Computed values

crystal & theory & remark & electron barrier [eV] & hole barrier [eV] \\
\hline
Nb$_4$N$_5$ in contact with BP(110) & r²SCAN with HSE06 band edges & this method failed its lab check & 1.22 & 0.73 \\